Computed values

## TS2, oxidation of Ga-P by H2O2 in water, cluster Ga(OH)2(H2O)-PH2 (model of GaP), 6 further explicit waters, etchant at 1 mol/L, multistep oxidation; at this point: H transfer
ωB97M-V/SMD//B3LYP-D4 results
Ga-P WBO (bond to leaving group): 0.80
IAO charge on the central Ga atom: 1.13 e
leaving-phosphorus IAO charge: 0.06 e